First-principles data

MACE-MPA-0+D3(BJ) (machine-learned potential) gives GaAlSe3 [R32] an arithmetic mean of the Voigt and Reuss shear moduli of 25.96 GPa, a Hill-averaged Young's modulus of 69.93 GPa, an elastic stiffness constant C11 of 119.3 GPa, an elastic stiffness constant C12 of 65.54 GPa, an elastic stiffness constant C13 of 47.19 GPa and an elastic stiffness constant C33 of 128.1 GPa.
MACE-MPA-0 (machine-learned potential) predicts that TiMoRu3Co3 [P-4m2] has an arithmetic mean of the Voigt and Reuss shear moduli of 101.8 GPa, a Hill-averaged Young's modulus of 265.6 GPa, an elastic stiffness constant C11 of 316.4 GPa, an elastic stiffness constant C12 of 175.3 GPa, an elastic stiffness constant C13 of 184.0 GPa and an elastic stiffness constant C33 of 324.1 GPa.
PBEsol predicts that trigonal Ga2InN3 [P3m1] has an arithmetic mean of the Voigt and Reuss shear moduli of 79.69 GPa, a Hill-averaged Young's modulus of 205.6 GPa, an elastic stiffness constant C11 of 286.5 GPa, an elastic stiffness constant C12 of 102.3 GPa and an elastic stiffness constant C13 of 87.35 GPa.
PBEsol predicts that vacancy-ordered double perovskite Cl6Cs2Te [Fm-3m] has an arithmetic mean of the Voigt and Reuss shear moduli of 6.38 GPa, a Hill-averaged Young's modulus of 16.15 GPa, an elastic stiffness constant C11 of 18.23 GPa, an elastic stiffness constant C12 of 8.10 GPa and an elastic stiffness constant C44 of 7.44 GPa.
PET-OMat-S (machine-learned potential) predicts that rhombohedral CoMn3Si4 [R3] has an arithmetic mean of the Voigt and Reuss shear moduli of 125.2 GPa, a Hill-averaged Young's modulus of 300.3 GPa, an elastic stiffness constant C11 of 329.5 GPa, an elastic stiffness constant C12 of 86.86 GPa, an elastic stiffness constant C13 of 78.89 GPa and an elastic stiffness constant C33 of 350.6 GPa.
PET-OMat-S (machine-learned potential) predicts that monoclinic TaW4 [C2/m] has an arithmetic mean of the Voigt and Reuss shear moduli of 113.5 GPa, a Hill-averaged Young's modulus of 299.2 GPa, a Voigt-Reuss-Hill Poisson ratio ν_VRH of 0.318, a polycrystalline P-wave velocity of 4.800 km/s, a transverse acoustic velocity vT in polycrystalline form of 2.481 km/s and a Debye temperature from elastic constants of 324.8 K. In experiments on Ta0.20W0.80 (alloy, A2 (bcc), Im-3m), the Debye temperature is 354 K (calorimetric, low-temperature limit). In experiments on Ta0.2W0.8 (alloy, Im-3m), the Young's modulus is 321 GPa (polycrystal, powder metallurgy, read from smoothed curve).
MACE-MPA-0+D3(BJ) (machine-learned potential) predicts that cubic Ba2O6SnTi [Fm-3m] has an arithmetic mean of the Voigt and Reuss shear moduli of 100.1 GPa, a Hill-averaged Young's modulus of 247.0 GPa, an elastic stiffness constant C11 of 278.6 GPa, an elastic stiffness constant C12 of 92.75 GPa and an elastic stiffness constant C44 of 105.2 GPa.
PET-MAD-S 1.6+D3(BJ) (machine-learned potential) gives 1T-SSeSn an arithmetic mean of the Voigt and Reuss shear moduli of 20.51 GPa, a Hill-averaged Young's modulus of 52.11 GPa, an elastic stiffness constant C11 of 116.2 GPa, an elastic stiffness constant C12 of 41.69 GPa, an elastic stiffness constant C13 of 14.33 GPa and an elastic stiffness constant C33 of 35.58 GPa.